Computed values

Formula; Space group; Case; Method; Remark; Result
diamond-cubic Ge; Fd-3m; Ga on Ge's site next to Si on Ge's site, at the measured lattice, charge -1, atom: Ga with 1 Si at 2.38 Å and 3 Ge at 2.43 Å, part of the defect; r2SCAN; -; QTAIM atomic charge of Ga in the ground state 0.30 e
zincblende GaAs; -; N–Te complex (N(As)–Te(As)), charge +1, atom: Ga with 1 N at 2.03 Å, 2 As at 2.48 Å and 1 Te at 2.74 Å, 2.0 Å from the defect; r2SCAN; -; "QTAIM atomic charge of Ga in the ground state 0.87 e; Bader charge difference Δq of Ga (defective minus pristine crystal) 0.20 e"
trigonal Nb2N; No. 162; Ga(i) migration; r2SCAN; -; "Bader charge on Ga at the saddle point -0.64 e; μ(Ga) at the transition state 0 Bohr magnetons; relaxation volume at the saddle point 15.7 Å³; shortest Ga-Nb interatomic distance at the saddle point 2.25 Å; shortest Ga-N interatomic distance at the saddle point 2.75 Å"
substitutional gallium on an tantalum site in a-Ta75Si25; -; mean value over the sites sampled; r2SCAN; a learned potential made the glass; "net Bader charge of Ga -0.44 e; Bader volume of Ga 15.6 Å³; Ga magmom 0 Bohr magnetons; NN distance around Ga 2.50 Å"
hexagonal GaN; -; vacancy–H complex (V(N)–H(i)), charge +2, atom: Ga with 3 N at 1.88 Å, 2.3 Å from the defect; r2SCAN; the H fills the vacancy; "QTAIM atomic charge of Ga in the ground state 1.53 e; Bader charge difference Δq of Ga (defective minus pristine crystal) -0.08 e"
β-Si3N4(0001) surface with 6.0 OH and 6.0 NH groups per nm²; -; Ga atom (bonded to 3 C, and to O of the surface) of intact adsorbed GaMe3, adsorbed at a surface density of 0.67 × 10¹⁴ per cm²; r²SCAN on r²SCAN+rVV10 geometries; the surface is metastable, as it has a lower form; "Q_Bader of Ga (ground state) 1.33 e; q_Bader(Ga) with the core hole (hole charge included) 1.62 e; core-hole-induced increase in the adsorbate's Bader electron count (overestimates CT) 0.11"